First-principles data

crystal  symmetry  system  theory  remark  result
Zn3Se2Te  P3m1  neutral Te-on-Se antisite (site 1 of 2), 24-atom cell, from the pure elements  TM  doubtful: it includes the strain energy of another functional's geometry  E_f 0.47 eV
SrAg2GaSn  I4mm  neutral antisite Ga on the Ag sublattice, simulation box of 25 atoms  DFT (r2SCAN)  -  average DOS within approximately ±0.4 eV of the Fermi level 0.368 states/eV per atom
Hg3Zn3S4Se2  Pmm2  Sb dopant on a S site (site 1 of 4), 1 out of 8  DFT (PBEsol)  doubtful  net spin magnetisation per cell 0.476 Bohr magnetons; maximum local spin moment 0.097 Bohr magnetons
Pd4Si  Fdd2  Sn dopant on a Si site, 1 out of 6  DFT (r2SCAN)  doubtful: it includes the strain energy of another functional's geometry  ΔE_sub 0.80 eV
Au3Ag  P63/mmc  -  DFT (r2SCAN)  -  average volume per atom 17.5 Å^3/atom
Ag2SO3  P21/c  (001) face, film 4.7 angstroms in thickness  mTASK  -  electron affinity 1.70 eV
BaGa  P63/mmc  (11-20) face, film 16.8 angstroms in thickness  DFT (PBEsol)  -  work function Φ 2.72 eV
CoFe  Cmme  (010) face, film 5.9 angstroms in thickness  DFT-LDA  -  work function Φ 5.02 eV
CuAl6  I4/mmm  Ag dopant on a Cu site, 1 out of 5  LAK  -  average DOS within approximately ±0.4 eV of the Fermi level 0.317 states/eV per atom
Zr3TiN4  I4/mmm  neutral N vacancy (next to 1 Ti and 5 Zr), 32-atom cell, from the pure elements  MACE-MPA-0 (machine-learned potential)  -  E_f 2.97 eV
Ba6Ga2O  P21/c  La dopant on a Ba site (site 1 of 3), 1 out of 24  DFT (PBEsol)  -  ΔE_sub -0.08 eV
Cr5Mn  -  (100)-oriented slab, ≈13-Å-thick layer, film plane {100} in the underlying cubic frame, outermost Cr exchanged for Mo  HSE12s  -  average DOS within approximately ±0.2 eV of the Fermi level 0.542 states/eV per atom
Ti2In3  P4/m  (100) face, film 10.1 angstroms in thickness  hybrid DFT (HSE06)  -  computed band gap 0.00 eV
V5GaAl2  I4/mmm  -  DFT (r2SCAN)  -  computed band gap 0.00 eV
BaMnAs2O8  C2/m  (100) face, film 8.1 angstroms in thickness  r²SCAN+rVV10  not the ground state  computed band gap 0.90 eV
Pt2Ag  P-3m1  (10-10) face, film 11.9 angstroms in thickness  HISS  -  computed band gap 0.00 eV